According to DFT (PBEsol), Hf3 O8 Zr1 in P-4m2, #115 has a heat of formation of -3.58 eV per atom.
At the r2SCAN meta-GGA level, ZrCo6Ge3Si3 in P-6m2 shows a heat of formation of -0.37 eV per atom.
At the DFT (PBEsol) level, Mn2 Ni3 Zn1 in P4/mmm, #123 (remark: doubtful) shows a heat of formation of -0.06 eV per atom.
At the SevenNet-l3i5 (machine-learned potential) level, K1 O6 Sc1 Zr2 in Amm2, #38 shows a heat of formation of -2.98 eV per atom.